α-cristobalite SiO2(101) with 4.9 single silanols per nm², band of the torsion of CH3 bonded to N (mixed with the skeletal bend at Hf bonded to three N and O; rock of CH3 bonded to N; 2 modes per cell) at the reacting site after the step Zn-O-H* + Hf(NMe2)4 → Zn-O-Hf(NMe2)3* + HNMe2 (earlier: ZnMe2 binds at O-H and loses Me as CH4, then H2O replaces the grafted group's Me with OH, releasing CH4), 1.6 nm² cell
functional: r²SCAN+rVV10
remark: the product may have lower forms
relative contribution of the named vibration to the band: 59 %